First-principles data

Q: What does r2SCAN, against HSE06's band edges give for Cu on Mg's site in Mg2GeO4 (Pnma)?
A: The donor level below the CBM is 3.58 eV, the acceptor ionization energy is 4.20 eV and the distance of the deepest charge transition level from the closer band edge is 1.90 eV.

Q: What does r2SCAN, against HSE06's band edges give for Pb on Se's site in chalcopyrite CuBSe2 (I-42d)?
A: The donor level below the CBM is 1.67 eV, the acceptor ionization energy is 1.52 eV and the distance of the deepest charge transition level from the closer band edge is 0.87 eV.

Task: estimate the r2SCAN+rVV10, against HSE06's band edges result for a Cu-on-Cd substitution in monoclinic Mg2Cd2TeSe3 (C2).
Answer: donor level below the CBM 2.20 eV, acceptor ionization energy 1.04 eV, distance of the deepest charge transition level from the closer band edge 1.04 eV, defect luminescence band maximum 1.14 eV and defect capture barrier E_b (classical) 1.60 eV

Task: estimate the r2SCAN, against HSE06's band edges result for a Co interstitial defect in beta-Ga2O3 (C2/m).
Answer: donor level below the CBM 0.15 eV and distance of the deepest charge transition level from the closer band edge 1.60 eV

Q: What does r2SCAN+rVV10, against HSE06's band edges give for a Rh interstitial defect in monoclinic SiTeS (P2_1/c)?
A: The donor level below the CBM is 2.02 eV, the acceptor ionization energy is 1.36 eV and the distance of the deepest charge transition level from the closer band edge is 1.32 eV.

Q: What does r2SCAN, against HSE06's band edges give for B on the N site in cubic BN (F-43m)?
A: The donor level below the CBM is 4.20 eV, the defect luminescence band maximum is 1.06 eV and the defect capture barrier E_b (classical) is 0.42 eV.

Task: estimate the r2SCAN+rVV10, against HSE06's band edges result for a Cl interstitial defect in tetragonal ordered Ga0.5Al0.5Sb (P-4m2).
Answer: donor level below the CBM 0.71 eV, acceptor ionization energy 0.39 eV and distance of the deepest charge transition level from the closer band edge 0.39 eV

Q: What does a hydrogen-like model (on r2SCAN's band mass) give for a Zn interstitial defect in c-Zr3N4 (remark: a hydrogen-like estimate)?
A: The donor level below the CBM is 0.00 eV and the distance of the deepest charge transition level from the closer band edge is 0.01 eV.

Q: What does r2SCAN, against HSE06's band edges give for a N interstitial defect in polar orthorhombic ZrO2?
A: The donor level below the CBM is 3.41 eV, the acceptor ionization energy is 2.73 eV and the distance of the deepest charge transition level from the closer band edge is 2.73 eV.

Q: What does a hydrogen-like model (on r2SCAN's band mass) give for a F-on-Te substitution in tetragonal Cd2OTe (I-42d) (remark: a hydrogen-like estimate)?
A: The donor level below the CBM is 0.01 eV and the distance of the deepest charge transition level from the closer band edge is 0.01 eV.

Q: What does r2SCAN+rVV10, against HSE06's band edges give for Ti on Sb's site in Sb4Se3S3 (Pmc21)?
A: The donor level below the CBM is 0.33 eV, the acceptor ionization energy is 1.16 eV and the distance of the deepest charge transition level from the closer band edge is 0.33 eV.

Task: estimate the r2SCAN, against HSE06's band edges result for a Sb-on-Mo substitution in monoclinic AgMoO2(PO4) (P2_1/c).
Answer: donor level below the CBM 2.58 eV, acceptor ionization energy 1.60 eV, distance of the deepest charge transition level from the closer band edge 1.60 eV, defect luminescence band maximum 1.28 eV and defect capture barrier E_b (classical) 0.87 eV

Q: What does r2SCAN, against HSE06's band edges give for a Mn-on-Al substitution in Rh2O3(II)-type Al2O3?
A: The donor level below the CBM is 4.50 eV, the acceptor ionization energy is 4.10 eV and the distance of the deepest charge transition level from the closer band edge is 3.39 eV.

Task: estimate the r2SCAN+rVV10, against HSE06's band edges result for a Cl interstitial defect in tetragonal Ag3InGa2Se6 (I-4).
Answer: donor level below the CBM 0.64 eV, acceptor ionization energy 0.63 eV and distance of the deepest charge transition level from the closer band edge 0.63 eV

Q: What does a hydrogen-like model (on r2SCAN's band mass) give for a H interstitial defect in tetragonal Bi2O2Te (I4/mmm) (remark: a hydrogen-like estimate)?
A: The donor level below the CBM is 0.00 eV and the distance of the deepest charge transition level from the closer band edge is 0.00 eV.

Task: estimate the r2SCAN, against HSE06's band edges result for a Cu-on-Ti substitution in trigonal Ti2SnO6 (P-31m).
Answer: donor level below the CBM 2.83 eV, acceptor ionization energy 0.77 eV and distance of the deepest charge transition level from the closer band edge 1.13 eV

Q: What does r2SCAN, against HSE06's band edges give for a H interstitial defect in rhombohedral MgZrO3 (R3c)?
A: The donor level below the CBM is 1.93 eV, the acceptor ionization energy is 4.52 eV, the distance of the deepest charge transition level from the closer band edge is 1.93 eV and the formation energy of H_i⁺ at the VBM relative to H2 gas is -2.29 eV.

Q: What does r2SCAN+rVV10, against HSE06's band edges give for a Bi-on-Te substitution in tetragonal HgBeTe2 (I-42d)?
A: The donor level below the CBM is 1.79 eV, the acceptor ionization energy is 0.39 eV and the distance of the deepest charge transition level from the closer band edge is 0.39 eV.

Q: What does r2SCAN, against HSE06's band edges give for a N-on-O substitution in moganite (SiO2)?
A: The donor level below the CBM is 6.45 eV, the distance of the deepest charge transition level from the closer band edge is 3.73 eV, the acceptor ionization energy is 3.73 eV, the defect capture barrier E_b (classical) is 1.56 eV and the peak position of the acceptor luminescence band is 2.79 eV.

Q: What does r2SCAN+rVV10, against HSE06's band edges give for a Be interstitial defect in monoclinic MgCd2Te3 (Cc)?
A: The donor level below the CBM is 0.59 eV and the distance of the deepest charge transition level from the closer band edge is 0.59 eV.

Task: estimate the r2SCAN, against HSE06's band edges result for a vanadium-on-Zr substitution in antiferroelectric PbZrO3.
Answer: donor level below the CBM 1.95 eV, acceptor ionization energy 2.36 eV, distance of the deepest charge transition level from the closer band edge 1.91 eV, defect luminescence band maximum 0.92 eV and defect capture barrier E_b (classical) 0.21 eV

Q: What does r2SCAN, against HSE06's band edges give for a Ti-on-W substitution in γ-WO3?
A: The donor level below the CBM is 1.53 eV, the acceptor ionization energy is 1.37 eV and the distance of the deepest charge transition level from the closer band edge is 1.37 eV.

Task: estimate the r2SCAN, against HSE06's band edges result for a Fe-on-Bi substitution in α-Bi2O3.
Answer: donor level below the CBM 2.42 eV, acceptor ionization energy 2.25 eV and distance of the deepest charge transition level from the closer band edge 1.12 eV

Task: estimate the a hydrogen-like model (on r2SCAN's band mass) result for a Li interstitial defect in 3C-SiC (F-43m) (remark: a hydrogen-like estimate).
Answer: donor level below the CBM 0.04 eV and distance of the deepest charge transition level from the closer band edge 0.04 eV